## C2SiGe3 (Imm2)
HSE06 hybrid DFT results
density of states within about 0.2 eV of the Fermi energy: 0.114 states/eV per atom